DFT results

Compound & System & Theory & Remark & Log10 of the forward rate constant in s⁻¹ (200 °C) & Log10 of the forward rate constant in s⁻¹ (300 °C) & Log10 of the forward rate constant in s⁻¹ (400 °C) \\
\hline
the reaction Ir(cod)(Cp)* → Ir(cyclo[CCH2CH2CHCHCH2CH2CH])(Cp)* + H* on Ir(211) precovered with 7.7 NH per nm² & 1.82 nm² cell, cod: 1,5-cyclooctadiene & harmonic transition-state theory on optB88-vdW//rev-vdW-DF2 & the same calculation in rev-vdW-DF2 missed its lab check on clean surfaces' barriers; an adsorbate's ring lies on the surface, and has nearly left its metal; may be too fast, as any rise to the separated fragments isn't counted & 6.3 & 7.7 & 8.7 \\